First-principles data

DFT-r2SCAN gives a regular Si-Si bond with added H near the interface of Si4O5N2 on Si(001) (1.0 angstroms inside the silicon from interface 1) (remark: one site in one model; shallow levels aren't counted; the passivant doesn't stay bonded at the defect; the defect moves or rebonds away from this site) a stable charge with the Fermi level at the VBM of Si of 1 e and a stable charge with the Fermi level at the CBM of Si of 0.00 e.
r2SCAN ΔSCF predicts that an In atom (with a share of the trapped electrons; neighbours O at 2.07, 2.18, 2.27 and 2.62 Å; nearest metal In at 2.78 Å; 2.53 Å from the defect) at interstitial H (charge -1; as a hydroxyl; nearest metals Ga at 2.4 Å, In at 2.5 Å, Ga at 2.6 Å, In at 2.6 Å and In at 2.7 Å) in amorphous indium-gallium oxide (2:1 In:Ga) (remark: not checked against measurements; a learned potential made the glass; metals trap two of the electrons, and in HSE06 such forms are almost never as stable as charge +1; without the cell's charged background, about 0.2 eV higher per unit of positive charge) has a core-level In 3d binding-energy shift (relative to its element's mean in the defect-free film) of -0.35 eV.
r2SCAN+rVV10 predicts that the etch step (*Si)Ge(OH)3 + HF(g) + H2O(g) → *SiH + GeF(OH)3(g) + H2O(g) (HF breaking the last Ge-Si back bond, with H2O as the proton's relay) on Si(111) with a full layer of H, one on each top Si atom (A = 1.15 nm² per surface cell) has a Ge-F distance at the transition state (a bond that the reaction forms) of 1.89 Å, a O-H distance at the transition state (a bond that the reaction forms) of 0.99 Å, a Si-H distance at the transition state (a bond that the reaction forms) of 1.84 Å, a F-H distance at the transition state (a bond that the reaction breaks) of 1.66 Å, a O-H distance at the transition state (a bond that the reaction breaks) of 1.29 Å and a Ge-Si distance at the transition state (a bond that the reaction breaks) of 2.80 Å.
CCSD(T)//ωB97X-D3(BJ) gives the gas-phase dissociative ionization e⁻ + ZrCl(OEt) → Zr(OEt) + Cl⁺ + 2 e⁻ (remark: not checked against measurements; a ground state's spin is unsure) a thermochemical threshold energy at 0 K of 17.88 eV.
DFT-PBEsol predicts that wurtzite-structure GaN with 8.33% of its cation sites occupied by La ((0001) film, -2% biaxial strain, Ga₄₄La₄N₄₈ SQS cell, homogeneous polarization switching via the h-BN-like structure) (remark: not checked against measurements) has a switching barrier of 522.4 meV per formula unit, an energy of the reversed state relative to the start, with the dopants left in place of 0.9 meV per formula unit and a spontaneous polarization (half the charge switched along c) of 134.6 μC/cm².
harmonic transition-state theory on RPBE//rev-vdW-DF2 predicts that NbBr₄_ads → NbBr₃_ads + Br_ads on silicon-terminated NbSi₂(10-12) (remark: the surface itself rearranges) has a log10 of the backward rate constant in s⁻¹ (300 °C, per site at unit coverages) of 5.9.
r2SCAN on HSE06 geometries gives a gallium antisite on the nitrogen site in GaN (charge +2, spin 1, about C3v symmetry, nucleus: N with 4 Ga at 1.92 to 1.96 Å, 3.3 Å from the atom with the most spin, mean of 3 alike) (remark: in a test radical the isotropic part was over 25% off the all-electron value) an isotropic ¹⁴N hyperfine coupling a of 4.05 MHz and an axial ¹⁴N hyperfine coupling b (A∥ = a + 2b) of 1.10 MHz.
DFT-r2SCAN predicts that an O atom (of a hydroxyl; neighbours Zn at 1.98 Å (which has 4 O), Zn at 2.05 Å (4 O), Zn at 2.06 Å (4 O); H at 0.989 Å; 0.99 Å from the defect) at interstitial H (charge +1; as a hydroxyl; nearest metals Zn at 2.3 Å, Zn at 2.4 Å, Zn at 2.8 Å, In at 2.9 Å and Zn at 2.9 Å) in amorphous In-Ga-Zn-O (In:Ga:Zn = 4:2:3) (remark: not checked against measurements; a learned potential made the glass; without the cell's charged background, about 0.2 eV higher per unit of positive charge; with the core hole its sign may differ) has an initial-state O 1s binding-energy shift (relative to its element's mean in the defect-free film) of 0.65 eV and an initial-state O 1s binding-energy shift (relative to the same atom without the defect) of 1.03 eV.
LDA on r2SCAN geometries gives the (10-12) coherent twin boundary in Os (P6₃/mmc) (remark: not checked against measurements) a fault energy of 1372 mJ/m².
harmonic transition-state theory on optB88-vdW//rev-vdW-DF2 gives the dissociation of adsorbed CH₂NH into adsorbed CHNH and H on Ru(0001) (remark: the same calculation in rev-vdW-DF2 missed its lab check on barriers) a log10 of the forward rate constant in s⁻¹ (200 °C) of 11.8, a log10 of the forward rate constant in s⁻¹ (300 °C) of 12.0, a log10 of the forward rate constant in s⁻¹ (400 °C) of 12.2, a log10 of the backward rate constant in s⁻¹ (300 °C, per site at unit coverages) of 7.7 and a log10 of the reaction probability per collision from the gas (300 °C) of 0.0.
DFT-r2SCAN gives Cd substituting for Au at the unstable stacking fault for 1/6[11-2] slip on (111) in Au (Fm-3m) a Bader charge of Cd (on the site nearest the fault plane) of 0.71 e, a distance from Cd to its nearest atom (on the site nearest the fault plane) of 2.863 Å, a Bader charge of Cd (far from the fault) of 0.72 e, a distance from Cd to its nearest atom (far from the fault) of 2.919 Å and a relaxation volume (far from the fault) of 1.8 Å³.
RPBE at r2SCAN's lattice gives a complex of a carbon self-interstitial and a magnesium dopant on a silicon site in 4H-SiC (4H polytype, charge -2, Cs symmetry, local vibrational mode: the 2nd highest of 3, mainly a stretch of Si-C) (remark: may lie within the host's longitudinal optical band) a harmonic wavenumber of 957 cm-1.
LC-ωPBE-D3(BJ)/SMD//B3LYP-D4 predicts that aqueous-phase Ge–O bond scission in the GeO₂ cluster model Ge(OH)₃-OGe(OH)₃ by CH3COOH (extra explicit waters: 3, etchant: 1 M, mechanism: associative) (remark: this method missed its lab check) has a Gibbs energy barrier at 25 °C (largest rise from the reactants or any minimum reached first) of 50.4 kJ/mol and a log10 of the Eyring rate per bond in s⁻¹ (25 °C, 1 mol/L of etchant) of 4.0.
DFT (LDA) gives tetragonal (P42/nmc) Hf0.5Zr0.5O2 with La on 6.25% of the cation sites and compensating vacancies on 1.56% of the O sites (clamped to the polar phase's (111) plane at -2% biaxial strain, in its own lowest orientation, one quasi-random Hf15Zr15La2O63 cell) (remark: not checked against measurements; the tetragonal cell is distorted, and is tetragonal only on average) a mean optical permittivity of 5.27.
optB88-vdW//PBE0-D3(BJ) gives the gas-phase reaction Ni(CH2CHCH2)2 → Ni + CH2CHCH2CH2CHCH2 (remark: not checked against measurements; a ground state's spin is unsure) a reaction enthalpy at 298 K of 348.9 kJ/mol.
rev-vdW-DF2//r2SCAN+rVV10 gives clean MgO(100) with adsorbed O₂ (molecular adsorbate, areal density 0.71 nm⁻²) (remark: not checked against measurements) an adsorption energy (negative if bound) of -0.10 eV.
r2SCAN-D4//ωB97X-D3(BJ) predicts that the gas-phase reaction e + VI₂ → VI + I⁺ + 2e (remark: not checked against measurements; includes a large, rough spin-orbit shift) has a thermochemical threshold energy at 0 K of 13.71 eV.
PBE0-D3(BJ) on r2SCAN+rVV10 geometries predicts that one Ne atom in carbon-doped oxide (SiCOH) with two CH3 for every three Si (amorphous Si₂₇C₁₈O₄₅H₅₄ model) (at the minimum-energy site of one simulation cell, centre 2.84 Å from the closest atom of the guest-free glass, closest contact Ne···H = 2.85 Å) (remark: not checked against measurements; the glass is a bond-switching model) has a solution energy (from the free gas, negative if bound) of -0.09 eV.
RPBE//rev-vdW-DF2 gives CH₂ adsorbed on a silicon-terminated CoSi₂(111) slab precovered with 5.4 chlorine atoms per nm² (lateral cell area: 1.12 nm²) (remark: the same calculation in rev-vdW-DF2 missed its lab check on clean surfaces; the surface itself rearranges; the layer rearranges into a lower form than its reference) a formation energy (against CH4(g) and H2(g)) of 1.15 eV and a change in adsorption energy from the clean surface (positive if weaker) of -0.03 eV.
transition-state theory on optB88-vdW//r2SCAN+rVV10 predicts that the reaction Ru(chd)(CO)3 → RuC9H8O3(NH2)* (in which the surface's Si-N bond parts, with what it took from the surface in brackets; Ru(chd)(CO)3 = tricarbonyl(1,3-cyclohexadiene)ruthenium) at a full inhibitor layer of butanal (bound by butanal → C4H8O*; 0.9 per nm²) on amorphous Si3N4 with 4.3 NH2 and 4.3 NH per nm² (1.16 nm² cell, gas at 10 Pa) (remark: not checked against measurements; its edge-sharing tetrahedra may be unusually reactive; one patch of a glass that a learned potential made; the slab has a lower form; with estimated vibrations) has a log10 of the rate constant of the reaction from the adsorbed state in s⁻¹ (250 °C) of -1.6.
PBE0-D3(BJ)//ωB97X-D3(BJ) gives the gas-phase dissociative electron attachment e⁻ + SiCl2(NH2)2 → SiCl(NH2)2⁻ + Cl (remark: not checked against measurements) a thermochemical threshold energy at 0 K of 3.41 eV.
r2SCAN+rVV10 gives a free-standing (001) film of 6 cation layers cut from monoclinic (P21/c) Hf0.5Zr0.5O2 (Hf and Zr in alternate planes, 2×1 cell, bare) (remark: this method missed its lab check) a change from the bulk in the spacing between cation layers 1 and 2 (counted from the face with the higher vacuum level) of -1.4 %, a change from the bulk in the spacing between cation layers 2 and 3 (counted from the face with the higher vacuum level) of 1.5 %, a change from the bulk in the spacing between cation layers 3 and 4 (counted from the face with the higher vacuum level) of 1.4 %, a change from the bulk in the spacing between cation layers 4 and 5 (counted from the face with the higher vacuum level) of 1.5 % and a change from the bulk in the spacing between cation layers 5 and 6 (counted from the face with the higher vacuum level) of 1.8 %.
rev-vdW-DF2 gives SiHBr₃/C49-TiSi₂(021) (Si-terminated, a < c < b) (remark: this method missed its lab check) an adsorption energy (negative if bound) of -0.42 eV and a formation energy (against HBr(g), SiH4(g) and H2(g)) of -2.72 eV.
harmonic transition-state theory on rev-vdW-DF2 gives the reaction Ni(CO)4* → Ni(CO)3* + CO* on Al/Ni-terminated NiAl(110) precovered with 2.1 C2H5 per nm² (0.94 nm² cell) (remark: this method missed its lab check on clean surfaces' barriers; an adsorbed state may be short-lived; no saddle was found on the path; may be too fast, as any rise to the separated fragments isn't counted) a log10 of the forward rate constant in s⁻¹ (200 °C) of 12.8, a log10 of the forward rate constant in s⁻¹ (300 °C) of 13.0 and a log10 of the forward rate constant in s⁻¹ (400 °C) of 13.1.